AgAlSnSe4 in I-4; derived from AMSET without the carriers' screening of phonons (r²SCAN's bands fitted to HSE06's, with spin-orbit coupling), and from the phonons' Boltzmann equation (r²SCAN); peak p-type ZT at 600 K with the lattice thermal conductivity scaled from 300 K 0.379
BaCu2Se2 in Pnma; derived from AMSET without the carriers' screening of phonons (r²SCAN's bands fitted to HSE06's, with spin-orbit coupling), and from the phonons' Boltzmann equation (r²SCAN+rVV10); peak p-type ZT at 600 K with the lattice thermal conductivity scaled from 300 K 0.366
Cu2Ga2Se3S in C2; derived from AMSET without the carriers' screening of phonons (r²SCAN's bands fitted to HSE06's, with spin-orbit coupling), and from the phonons' Boltzmann equation (r²SCAN); peak p-type ZT at 600 K with the lattice thermal conductivity scaled from 300 K 0.306
Ga4SiSb2Se in I-42m; derived from AMSET without the carriers' screening of phonons (r²SCAN's bands fitted to HSE06's, with spin-orbit coupling), and from the phonons' Boltzmann equation (r²SCAN+rVV10); peak p-type ZT at 600 K with the lattice thermal conductivity scaled from 300 K 0.319